| Crystal | Symmetry | System | Method | Remark | Result |
|---|---|---|---|---|---|
| amorphous Al2O3 with 7.2 OH per nm² | - | reaction O-H* + RuCpEt(CO)2 → O-RuEt(CO)2* + CpH (RuCpEt(CO)2 = dicarbonyl(cyclopentadienyl)(ethyl)ruthenium), 1.11 nm² cell | ωB97M-V//r2SCAN+rVV10 | r2SCAN+rVV10 missed its lab check on barriers; a higher saddle may lie on the way; one patch of a glass that a learned potential made; the slab has a lower form | transition-state energy (relative to the separated reactants) 0.65 eV |
| pair of neutral Zr and Pd atoms in vacuum | - | lowest electronic state found, classical scattering by the repulsive part of the potential, by centre-of-mass energy | scalar-relativistic CCSD(T) | not checked against measurements | momentum-transfer cross section (at 100 eV) 4.58 Å²; momentum-transfer cross section (at 300 eV) 3.03 Å²; momentum-transfer cross section (at 1000 eV) 1.77 Å²; momentum-transfer cross section (at 3000 eV) 0.943 Å² |
| the gas-phase reaction Al(CH3)BrCl → AlBrCl + CH3 | - | - | r2SCAN+rVV10//PBE0-D3(BJ) | not checked against measurements | reaction enthalpy at 298 K 319.8 kJ/mol |
| Ru(10-10) with one Ru atom 4.6 Å below the surface replaced by Sn | - | - | BEEF-vdW on rescaled rev-vdW-DF2 geometries | the same calculation in rev-vdW-DF2 missed its lab check on pure metals | substitution energy (Sn taken from solid α-Sn, Ru returned to solid Ru) 0.74 eV |
| dissociative electron attachment to gas-phase Mg(SiH<sub>3</sub>)Cl producing MgCl⁻ and SiH<sub>3</sub> | - | - | B2GP-PLYP-D3(BJ)//ωB97X-D3(BJ) | not checked against measurements | thermochemical threshold energy at 0 K 0.99 eV |
| gas-phase reaction Ge(OtBu)2 → Ge(OtBu) + OtBu | - | - | ωB97M(2)//PBE0-D3(BJ) | not checked against measurements | bond dissociation enthalpy at 298 K 393.8 kJ/mol |
| restructured clean β-Si<sub>3</sub>N<sub>4</sub>(0001) after N-to-Cl exchange of 0.7 N nm⁻² at 3 Cl per N removed | - | reaction N(surface) + 3 HCl(g) → 3 Cl(surface) + NH3(g), 1.50 nm² cell | HSE06//r2SCAN+rVV10 | not checked against measurements; a rebuilt layer, which a real surface needn't reach; its edge-sharing tetrahedra may be unusually reactive | mean reaction energy (from zero up to this coverage) -6.24 eV |
| amorphous gallium zinc oxide (Ga:Zn = 1:1 in atomic ratio) with interstitial hydrogen | - | charge +1, as a hydroxyl whose O is bonded to Ga at 1.88 Å, Ga at 1.90 Å, with the next O 1.73 Å from H | r2SCAN | a learned potential made the glass; this method's wavenumbers just missed their lab check | harmonic O-H stretch wavenumber 2994 cm-1; O-H bond length 1.003 Å; Bader charge of H 0.64 e |
| reaction RhCp(CO)2* → Rh(CO)2* + (Cp)* on Rh(111) precovered with 10.2 O per nm² | - | 1.57 nm² cell | optB88-vdW//rev-vdW-DF2 | the same calculation in rev-vdW-DF2 missed its lab check on clean surfaces' barriers; the barrier may be far too high, as the path may not begin at the reactant's lowest pose; DFT didn't follow the whole path | activation barrier from the adsorbed reactant 2.72 eV; energy of the transition state relative to the gas-phase reactant 0.40 eV |
| the aqueous oxidation of the Si-Si bond of Si(SiH3)F2-SiH3 (a cluster model of silicon) by ClO⁻ | - | 3 further explicit waters, etchant at 1 mol/L, multistep oxidation | DLPNO-CCSD(T)/CBS//B3LYP-D4 plus ωB97M-V/SMD solvation | this method missed its lab check | Gibbs energy of the reactant complex relative to the separated reactants (25 °C) 40.0 kJ/mol; Gibbs energy of the intermediate relative to the separated reactants (adduct, 25 °C) -9.2 kJ/mol; Gibbs energy of the second transition state relative to the separated reactants (Si-O forms, Si-Si breaks and O-Cl breaks, 25 °C) 10.4 kJ/mol; Gibbs energy of the product complex relative to the separated reactants (25 °C) -509.5 kJ/mol |
| Si<sub>3</sub>Ge (P-4m2) doped with indium to 7.5×10²⁰ cm⁻³ (2.08% of the silicon sites) | - | ordered alloy, periodic array of neutral dopants, site beside 2 Si and 2 Ge, at the undoped r2SCAN lattice, site symmetry mm2, no spin-orbit coupling | TASK on r2SCAN geometries | not checked against measurements; another form is close in energy, and other methods may prefer it | Fermi level below the valence band edge (undoped host with as many holes in rigid bands) 0.318 eV; density of states at the Fermi level (undoped host with as many holes in rigid bands) 4e+21 per eV per cm³ |
| the gas-phase reaction Zn(NHMe)2 → ZnH(NHMe) + HN=CH2 | - | - | transition-state theory on ωB97M-V//PBE0-D3(BJ) | not checked against measurements | log10 of the high-pressure rate constant in s⁻¹ (200 °C) -7.4; log10 of the high-pressure rate constant in s⁻¹ (300 °C) -3.8; log10 of the high-pressure rate constant in s⁻¹ (400 °C) -1.2 |
| contact between the (111) face of face-centered cubic iridium and the (0001) face of TaSi<sub>2</sub> in the C40 structure | - | listed from the bottom up, matched at 3:1 surface cells, strained by up to 0.7%, close-packed rows parallel | r2SCAN | an idealized interface | interlayer spacing (between the lower Ir and the upper TaSi2) 2.11 Å; shortest Ir-Si distance (between the lower Ir and the upper TaSi2) 2.36 Å; shortest Ir-Ta distance (between the lower Ir and the upper TaSi2) 2.67 Å |
| a-HfO<sub>2</sub> with 6.7 OH/nm² | - | reaction O-H* + SiMe3(NMe2) → O-SiMe3* + HNMe2 (first ligand exchange), 1.19 nm² cell | ωB97M-V//r2SCAN+rVV10 | not checked against measurements; one patch of a glass that a learned potential made | adsorption energy before reaction (negative if bound) -1.15 eV; reaction energy (from the separated reactants to the separated products) -0.82 eV; reaction energy (from the separated reactants to the separated products, at the best site found) -1.03 eV; reaction energy (from the separated reactants to the adsorbed products, before desorption) -1.53 eV; desorption energy of the gaseous product 0.71 eV |
| clean NiAl(110) surface | - | C atom (bonded to H, C and S, and to Al of the surface; one of 2 alike) of intact adsorbed thiophene, coverage 1.08 per nm² | r2SCAN+rVV10 | - | bond length C-H 1.09 Å; bond length C-C 1.48 Å; bond length C-S 1.83 Å; bond length C-Al (to the surface) 2.05 Å; height above the adsorbate-free surface's top heavy atom 2.0 Å |
| P4mm PbTiO<sub>3</sub>(001) ferroelectric capacitor with SrO-terminated SrRuO<sub>3</sub>(001) top and bottom electrodes in short circuit | - | 17 cation planes thick, ending in TiO2, cubic perovskite SrRuO3 strained to fit the film, abrupt single-domain model, with Sn in place of all the outermost cations at its top interface, at the bottom electrode | PBEsol with a finer k-mesh on r2SCAN+rVV10 geometries | the same calculation in r2SCAN+rVV10 missed its lab check; sensitive to spin; a band edge is near the Fermi level in r2SCAN+rVV10, so carriers may spill into the film; carriers spilled into the film in r2SCAN+rVV10, so barriers and fields reflect a pinned band edge, not the interface; includes any change in the interface's bonding | change in the electron barrier on polarization switching (pointing away from the electrode minus toward it) 1.17 eV |
| a free-standing (110) film of 4 cation layers cut from rutile (P42/mnm) TiO2 | - | 2×1 cell, with 2 × (O replaced by NH) on each face per 38 Å² cell | one-shot HSE06 on r2SCAN+rVV10 orbitals and geometries | not checked against measurements; these methods wrongly put other TiO2 phases below rutile | energy relative to the bulk rutile (P42/mnm) phase and free NH3 and H2O at 0 K 385.9 meV per cation |
| gas-phase dissociative ionization e⁻ + CuH(dmap) → Cu(dmap) + H⁺ + 2 e⁻ | - | dmap: 1-dimethylamino-2-propoxo | r2SCAN-D4//ωB97X-D3(BJ) | not checked against measurements | thermochemical threshold energy at 0 K 16.29 eV |
| SnO2 (P42/mnm) with As on 6.25% of the Sn sites (1.7×10²¹ cm⁻³) | - | periodic array of neutral dopants, at the undoped r2SCAN lattice, no spin-orbit coupling | LAK on r2SCAN geometries | not checked against measurements | shift of the valence band edge on doping (aligned at the host's cores) 0.013 eV; spectral weight kept by the valence band edge 99 %; share of the valence band edge on As 0.0 %; shift of the conduction band edge on doping (aligned at the host's cores) -0.524 eV; spectral weight kept by the conduction band edge 86 %; share of the conduction band edge on As 10 % |
| H-terminated Si(100)-(2×1) with one H per dimer atom | - | reaction Si-H* + ZrCl4 → Si-ZrCl3* + HCl (ligand exchange on a hydrogen-ended surface), 1.18 nm² cell | ωB97M-V//r2SCAN+rVV10 | not checked against measurements | activation barrier (from the adsorbed state) 1.79 eV; transition-state energy (relative to the separated reactants) 1.20 eV; reverse barrier (from the adsorbed products) 0.26 eV; overall barrier (largest rise from any state to a later one, desorption included) 1.96 eV |
| Cl_O defect in a-In-Ga-Zn-O with a cation ratio of In:Ga:Zn = 2:2:1 | - | at an O site originally bonded to In at 2.12 Å, Zn at 2.13 Å, In at 2.19 Å, In at 2.25 Å, Fermi level at the conduction band minimum, against ½Cl2 and ½O2 | HISS | a learned potential made the glass; not checked against measurements; one site in one model; includes a lasting rearrangement of the glass | formation energy (charge -1) 3.38 eV |
| ZnInGaO<sub>4</sub> (zinc indium gallium oxide) | R3m, No. 160 | Pt replacing In (Pt<sub>In</sub>), ordered model, charge +1, no free-carrier scattering, 1e20 defects/cm³ | PBEsol (partly with r2SCAN force constants) + T-matrix and Boltzmann transport | the same calculation in r2SCAN missed its lab check on dopants that give free carriers; the real, disordered material conducts heat much less well | mean phonon-defect scattering rate from the mass change alone (0.5 THz) 0.0084 ns⁻¹; mean phonon-defect scattering rate from the mass change alone (1 THz) 0.15 ns⁻¹; mean phonon-defect scattering rate from the mass change alone (1.5 THz) 1.2 ns⁻¹; mean phonon-defect scattering rate from the mass change alone (2 THz) 20 ns⁻¹; mean phonon-defect scattering rate from the mass change alone (3 THz) 20 ns⁻¹; mean phonon-defect scattering rate from the mass change alone (4 THz) 24 ns⁻¹ |
| GaN (wurtzite), Li content 8.33% and P content 8.33% of cation sites | - | stress-free, one quasi-random Ga40Li4P4N48 cell | r2SCAN+rVV10 | - | density 5.618 g/cm³; effective polar phonon frequency (perpendicular to c) 505 cm-1; effective polar phonon frequency (along c) 458 cm-1 |
| the gas-phase dissociative ionization e⁻ + IrF2(OH) → IrF2 + OH⁺ + 2 e⁻ | - | - | B2GP-PLYP-D3(BJ)//ωB97X-D3(BJ) | not checked against measurements | thermochemical threshold energy at 0 K 15.53 eV |
| unmodified tungsten (110) | - | ordered monolayer of the amine C12H27N (R-NH2 → RNH2*, R = dodecyl) | BEEF-vdW on rev-vdW-DF2 geometries | this kind of calculation missed its lab check | packing density with the lowest energy per molecule (out of 3.54, 4.04 and 4.72) 4.72 molecules/nm² |
| gaseous BMeCl2 | - | name: dichloro(methyl)borane | r2SCAN-D4//ωB97X-D3(BJ) | this method's mean absolute error is over its lab check's limit | vertical ionization energy 11.03 eV |
| β-Ga<sub>2</sub>O<sub>3</sub> | - | Fe replacing Ga (Fe<sub>Ga</sub>), octahedral Ga site, charge +2, 3 unpaired electrons, no free-carrier scattering, 1e20 defects/cm³ | HSE06 (partly with r2SCAN force constants) + T-matrix and Boltzmann transport | the same calculation in r2SCAN missed its lab check on dopants that give free carriers; the defect's scattering is probably a little low; leaves out scattering by the defect's spin or reorientation; the change in the bonds probably reaches beyond the atoms calculated; the longest shear waves are probably too slow | mean phonon-defect scattering rate (1 THz) 0.54 ns⁻¹ |
| OH-terminated α-cristobalite SiO<sub>2</sub>(101) with 4.9 single Si-OH groups per nm² | - | band of the Si-O stretch of OH bonded to Si (mixed with the bend of OH bonded to Si; motion of the slab's own bonds; 5 modes per cell) at the reacting site before the step O-H* + Hf(OMe)4 → O-Hf(OMe)3* + MeOH, 1.6 nm² cell | rev-vdW-DF2 | - | mean length of the stretching bonds 1.645 Å |
| dissociation of adsorbed NCCN into 2 adsorbed CN on Mo(110) | - | - | harmonic transition-state theory on rev-vdW-DF2 | this method missed its lab check on barriers | log10 of the forward rate constant in s⁻¹ (200 °C) 9.0; log10 of the forward rate constant in s⁻¹ (300 °C) 9.8; log10 of the forward rate constant in s⁻¹ (400 °C) 10.3; log10 of the backward rate constant in s⁻¹ (300 °C, per site at unit coverages) 0.4 |
| pair of neutral Ir and Hg atoms in vacuum | - | lowest electronic state found, classical scattering by the repulsive part of the potential, by centre-of-mass energy | scalar-relativistic r2SCAN | not checked against measurements | momentum-transfer cross section (at 100 eV) 5.86 Å²; momentum-transfer cross section (at 300 eV) 3.89 Å²; momentum-transfer cross section (at 1000 eV) 2.31 Å²; momentum-transfer cross section (at 3000 eV) 1.35 Å² |
| substitutional As on one Al site 1.1 Å below the Al-terminated Al<sub>3</sub>Ta(110) surface | - | - | r2SCAN+rVV10 on rescaled rev-vdW-DF2 geometries | the same calculation in rev-vdW-DF2 missed its lab check on pure metals | substitution energy (As taken from gaseous AsH3 minus 3/2 H2, Al returned to solid Al) -0.09 eV; segregation energy (from the like site 4.0 Å deep, negative if this site is favored) -0.45 eV |
| CH<sub>3</sub>OH on Si-terminated tetragonal WSi<sub>2</sub>(112) | - | - | detailed balance with unit sticking on optB88-vdW//rev-vdW-DF2 | the same calculation in rev-vdW-DF2 missed its lab check on binding energies | log10 of the desorption rate constant in s⁻¹ (200 °C) 9.3; log10 of the desorption rate constant in s⁻¹ (300 °C) 10.4; log10 of the desorption rate constant in s⁻¹ (400 °C) 11.2 |